First-principles data

NbSiO4 (Pmmn) by r²SCAN → cell volume per atom 11.6 Å³ per atom
In7GaSe20 (Cm, no. 8) by HSE06 → calculated energy band gap 1.71 eV
Cs3Cu2Br6 (I4/mmm, no. 139) by r²SCAN → cell volume per atom 34.6 Å³ per atom
AgZn2InO4 (I-42m, no. 121), (213) surface by r²SCAN → surface energy σ 1.04 J m⁻²